amorphous InGaO_x (In/Ga = 2/1), O atom (bonded to 2 In and 1 Ga; to 3 In and 1 Ga without the defect; 3.43 Å from the defect) at interstitial H (charge +1; as a hydroxyl; nearest metals In at 2.3 Å, In at 2.5 Å, In at 2.8 Å, In at 2.8 Å and In at 2.8 Å); LAK on r2SCAN geometries (remark: such values missed their lab check; a learned potential made the glass); NQCC C_Q for ¹⁷O: 4.69 MHz
amorphous InZnO_x (In/Zn = 5/1), O atom (bonded to 2 In and 2 Zn; 2.60 Å from the defect) at interstitial H (charge -1; as H on metal; nearest metals Zn at 1.7 Å, In at 2.0 Å, Zn at 2.5 Å, Zn at 3.2 Å and In at 3.3 Å); DFT-r2SCAN (remark: such values missed their lab check; a learned potential made the glass; usually not the lowest form at this charge); NQCC C_Q for ¹⁷O: -1.41 MHz; quadrupolar asymmetry: 0.53
amorphous In-Ga-Zn-O (In:Ga:Zn = 4:1:1), O atom (bonded to 1 In and 2 Zn; 3.34 Å from the defect) at an O vacancy (charge +2; the missing O was bonded to 2 In and 1 Ga; nearest metals In at 2.3 Å, Ga at 2.6 Å, In at 2.8 Å, Zn at 3.0 Å and In at 3.8 Å); DFT-r2SCAN (remark: such values missed their lab check; a learned potential made the glass); NQCC C_Q for ¹⁷O: 5.55 MHz; quadrupolar asymmetry: 0.15
amorphous Ga-Zn oxide (Ga:Zn = 2:1), O atom (bonded to 2 Ga and 1 Zn; 3.40 Å from the defect) at interstitial H (charge +1; as a hydroxyl; nearest metals Ga at 2.3 Å, Ga at 2.5 Å, Ga at 2.5 Å, Ga at 2.7 Å and Zn at 2.8 Å); LAK on r2SCAN geometries (remark: such values missed their lab check; a learned potential made the glass; includes a lasting rearrangement of the glass); NQCC C_Q for ¹⁷O: 4.76 MHz
amorphous In-Ga oxide (In:Ga = 1:5), O atom (bonded to 3 In and 1 Ga at 2.01 to 2.27 Å), defect-free, quenched sample 8; DFT-r2SCAN (remark: such values missed their lab check; a learned potential made the glass); NQCC C_Q for ¹⁷O: 2.84 MHz; quadrupolar asymmetry: 0.49
amorphous In-Ga-Zn oxide (In:Ga:Zn = 1:2:1), O atom (bonded to 1 Ga and 2 Zn; 2.68 Å from the defect) at an O vacancy (charge 0; the missing O was bonded to 1 In and 2 Ga; nearest metals Ga at 1.6 Å, Ga at 1.6 Å, In at 2.9 Å, Ga at 3.1 Å and Zn at 3.1 Å); LAK on r2SCAN geometries (remark: such values missed their lab check; a learned potential made the glass); NQCC C_Q for ¹⁷O: 5.15 MHz
amorphous In-Ga-Zn oxide (In:Ga:Zn = 2:3:1), O atom (bonded to 1 In and 2 Ga; 3.57 Å from the defect) at interstitial H (charge +1; as a hydroxyl; nearest metals Ga at 2.5 Å, In at 2.6 Å, In at 2.8 Å, In at 2.8 Å and In at 3.1 Å); HSE06 on r2SCAN geometries (remark: such values missed their lab check; a learned potential made the glass); NQCC C_Q for ¹⁷O: 6.19 MHz
amorphous InGaZnO4 (cooled at 3 K/ps), O atom (bonded to 1 Ga and 2 Zn at 1.81 to 2.04 Å), defect-free, quenched sample 6; HSE06 on r2SCAN geometries (remark: such values missed their lab check; a learned potential made the glass); NQCC C_Q for ¹⁷O: -6.02 MHz